Calculated properties

crystal & space group & case & theory & result \\
\hline
Ba2Ge & Pnma & - & DFT-r2SCAN & total magnetic moment per atom 0.0 μB/atom \\
AlSiCN & Pmn21 & temperature: 600, bands: hse06, carriers: holes, doping: 19 & strained cells' levels (r2SCAN, without spin-orbit coupling) & deformation potential constant for holes 5.1 eV \\
Tc$_{2}$Co & Cmcm, #63 & - & r2SCAN, with independent particles & 193 nm k value of the film 2.64; refractive index n of the film at 193 nm 0.85; film thickness required to reach an optical density of 3 at 193 nm 43 nm \\
KBaPSe$_{4}$ & Pnma, #62 & - & phonons at Γ and the response to a field (r2SCAN+rVV10) & ε$_{static}$ as supplied to AMSET 9.4; effective polar optical phonon energy ħω_po 15 meV \\